compound; case; method; remark; result
pristine Ir(111); Br atom (bonded to H, and to Ir of the surface) of intact adsorbed HBr, areal coverage of 0.98 per square nanometer; r²SCAN+rVV10; at best metastable, as a reacted form is lower; "internuclear distance of the bromine-hydrogen bond 1.44 Å; Br–Ir bond length to the surface 2.65 Å; vertical offset Δz from the highest non-H atom of the pre-adsorption surface 2.7 Å"
pristine Ru(0001); Br atom (bonded to H, and to Ru of the surface) of intact adsorbed HBr, areal coverage of 0.99 per square nanometer; r²SCAN+rVV10; at best metastable, as a reacted form is lower; "internuclear distance of the bromine-hydrogen bond 1.44 Å; Br–Ru bond length to the surface 2.63 Å; vertical offset Δz from the highest non-H atom of the pre-adsorption surface 2.7 Å"